DFT results

1. BF₄In [Pmn2₁]: r²SCAN refractive index for light polarized along the a axis 1.542, n (E ∥ b) 1.530, nc 1.540